KAs$_4$O$_6$At in P6/mmm by r2SCAN+rVV10 → quadrupole coupling size (As) 181 MHz, highest NQR line (As) 90.3 MHz, field gradient Vzz (O) 10.2 ×10²¹ V/m², field gradient's asymmetry (O) 0.85, quadrupole coupling size (O) 6.29 MHz, highest NQR line (O) 1.70 MHz
SnBi$_4$S$_7$ in P$\bar{3}$m1 by r2SCAN shifted to the HSE06 gap + spin-orbit coupling → refractive index at 589 nm (across c) 4.78, refractive index at 589 nm (along c) 4.64
IrInCaO$_6$ in P$\bar{3}$1c by r2SCAN → magnetisation 0.19 T, spin polarisation at Fermi level 96 %
SnPd$_4$Mg$_2$Sb in R$\bar{3}$m by r2SCAN → states at Fermi level with spin-orbit coupling 0.34 per eV per atom
CsFeS2 in Immm by r2SCAN+rVV10 → mean Bader charge (Cs) 0.83 e, mean Bader charge (Fe) 1.10 e, mean Bader charge (S) -0.96 e
AsPO$_4$ in P2$_1$/m by r2SCAN + spin-orbit coupling → r2SCAN gap with the coupling 5.17 eV
NiV$_2$P$_3$O$_{12}$ in P$\bar{1}$ by r2SCAN+U → mean Bader charge (Ni) 1.46 e, mean Bader charge (V) 2.20 e, mean Bader charge (P) 3.90 e, mean Bader charge (O) -1.46 e
Hf3Pd12Bi in P4/mmm by r2SCAN → nearest neighbours (Hf–Pd) 2.76 Å, nearest neighbours (Pd–Pd) 2.79 Å, nearest neighbours (Pd–Bi) 2.83 Å